First-principles data

Within Boltzmann equation in r2SCAN, Br3Cl9Cs4Sn2 in Cmm2 (temperature: 300) is found to have a ratio of maximum to minimum directional lattice thermal conductivity at 300 K from the Boltzmann transport equation with the r2SCAN functional of 1.06, a mean relative phonon linewidth at 300 K (BTE, r2SCAN) of 7.48 % and a relative coherence contribution to the lattice thermal conductivity at 300 K (BTE, r2SCAN) of 31.07 %.
Within Boltzmann equation in r2SCAN, AlO6TeY in P-31c is found to have a ratio of maximum to minimum directional lattice thermal conductivity at 300 K from the Boltzmann transport equation with the r2SCAN functional of 1.27, a lattice thermal conductivity along the least conductive direction at 300 K (BTE, r2SCAN) of 9.92 W/m·K, a mean phonon Γ/ω (r2SCAN, 300 K) of 0.9 % and an average κ_L at 300 K (BTE, r2SCAN) of 11.73 W/m·K.
Within Boltzmann equation in r2SCAN, Al5O18RhTe3 in Cmm2 (temperature: 300) is found to have a ratio of maximum to minimum directional lattice thermal conductivity at 300 K from the Boltzmann transport equation with the r2SCAN functional of 1.18 and a mean relative phonon linewidth at 300 K (BTE, r2SCAN) of 0.65 %.